First-principles data

crystal	symmetry	case	theory	remark	result
Hf2CrSi2	C2/m	spin polarisation off	r²SCAN+rVV10	doubtful: it includes the strain energy of another functional's geometry	total energy with respect to the ferromagnetically initialized calculation 205.8 meV per Cr atom
CdZn5Te6	P3m1	-	HSE06 hybrid DFT	-	computed minimum direct band gap 1.875 eV
Hf2ZrTiN4	C2/m	-2% uniaxial strain along [100]	MACE-MPA-0 (machine-learned potential)	-	atomic volume 11.3 Å3/atom
trifluorophosphine	Ama2	(100)-plane biaxial strain: -1.5%	r²SCAN+D4	-	m_e* 1.84 m0
C28H24N2O4S4	P-1	-	HSE06+D3(BJ)	doubtful: the cell isn't fully relaxed	computed band gap 1.92 eV
MnHgCl2	C2/m	-	r2SCAN meta-GGA	doubtful: it includes the strain energy of another functional's geometry	formation enthalpy -1.16 eV per atom
ordered Hg0.6Zn0.4Te	R3m	-	PET-MAD-S 1.6 (machine-learned potential)	-	formation enthalpy -0.35 eV per atom
ordered Sb2S0.5Se0.5Te2	Cm	-	DFT-LDA	-	computed band gap 0.37 eV
Cd3MgSSe3	P3m1	-	DFT (PBEsol)	doubtful	mean clamped-ion dielectric constant 6.650; mean long-wavelength refractive index 2.579
VMoWReSe8	Pmm2	-	DFT-LDA	-	density of states within about 0.4 eV of the Fermi energy 0.423 states/eV per atom
FeN3O3Br	P63mc	at 1 GPa	DFT-LDA	doubtful	m_e* 4.12 m0
Na2Bi2O2SSe	Cmm2	Cmm2 order	DFT (PBEsol)	doubtful: it relaxed to a cell whose proportions differ from the given one's by over 8%	harmonic mean of the directional hole effective masses 1.147 m0; total-energy difference E − E(ordered P4mm) 1.448 meV/atom